DFT results

Fe9CoPtPd (Pm, No. 6)
functional: LDA
N(E) within ~0.4 eV of EF: 0.890 states/eV per atom
spin polarization near the Fermi level: -40.59 %
maximum site-projected spin moment: 2.716 μB

SbFeO3 (R3m, No. 160), under uniaxial strain of +0.75% in the [0001] direction
functional: r2SCAN+rVV10
direction-averaged hole mass mh (harmonic mean): 1.404 m₀
maximum site-projected spin moment: 3.977 μB

LiSnBi (F-43m, No. 216)
functional: LDA (VWN)
N(E) within ~0.2 eV of EF: 0.353 states/eV per atom
Fermi-surface average of vF: 5.952 10⁵ m/s

rutile TiO2 (P42/mnm), +0.5% biaxial strain in the (001) plane
functional: PBEsol
mean high-frequency relative permittivity: 7.854
static refractive index n(0) averaged over directions: 2.803
refractive index difference ne − no: 0.270
experiment: unstrained TiO2 (rutile, P42/mnm): electronic permittivity 7.37 (weighted mean over directions), refractive index 2.903 (at 589 nm, higher of two principal indices), size of the birefringence 0.287 (visible)